Within LDA, 2H-SiC (space group P6_3mc, No. 186) (initially wurtzite) (remark: doubtful: it includes the strain energy of another functional's geometry) is found to have a ΔE (vs. P63mc phase) of 3.16 meV atom⁻¹. cubic SnS2 (space group Fd-3m, No. 227) was studied in LDA (remark: doubtful: it includes the strain energy of another functional's geometry), where its ΔE (vs. P63mc phase) equals 5.49 meV atom⁻¹. zinc-blende ZnS (space group F-43m, No. 216) was studied in Stillinger-Weber (force field), where its ΔE (vs. P63mc phase) equals 0.00 meV atom⁻¹. Within r2SCAN+rVV10, trigonal SnC (space group P3m1, No. 156) is found to have a ΔE (vs. P63mc phase) of 0.20 meV atom⁻¹. Within GGA-PBE, hexagonal WN (space group P6_3/mmc, No. 194) (remark: doubtful: it includes the strain energy of another functional's geometry) is found to have a ΔE (vs. P63mc phase) of -1.66 meV atom⁻¹. hexagonal MoN (space group P6_3/mmc, No. 194) was studied in PET-OMAD-S (machine-learned potential), where its ΔE (vs. P63mc phase) equals 17.56 meV atom⁻¹. NiAs-type MgS was studied in PET-OMAD-S (machine-learned potential), where its ΔE (vs. P63mc phase) equals -47.58 meV atom⁻¹. Within r²SCAN, beta-AgI (initially wurtzite) (remark: doubtful: it includes the strain energy of another functional's geometry) is found to have a ΔE (vs. P63mc phase) of -4.80 meV atom⁻¹. Within PET-OMat-S (machine-learned potential), rock-salt GaN (space group Fm-3m) (remark: doubtful: it includes the strain energy of another functional's geometry) is found to have a ΔE (vs. P63mc phase) of 196.1 meV atom⁻¹.